We ran r²SCAN+rVV10 on the C(211) surface (Fd3̄m, cubic) and found that its specific surface energy is 5.37 J m⁻². In the lab, C (diamond, Fd-3m) shows a surface energy of 5 J/m² (freshly cleaved, rounded value).
We ran r²SCAN+rVV10 on the (0001) surface of rhombohedral BiAlO3 (R3c) and found that its specific surface energy is 1.49 J m⁻².